Calculated properties

Compound  System  Method  Shortest H–Cu distance between the molecule and the surface (H in the molecule, Cu in the surface) [Å]  Precursor Hf height above the top non-hydrogen atom of the undisturbed layer [Å]  Total Bader charge of the adsorbed molecule [e]
Cu(111) (clean surface)  tetrakis(ethylmethylamido)hafnium adsorbed on a full inhibitor layer of 3-hexyne (bound by hexyne → C6H9* + ½ H2; 2.7 per nm²), less one molecule per cell,, 1.48 nm² cell  r2SCAN+rVV10  2.54  2.8  -0.01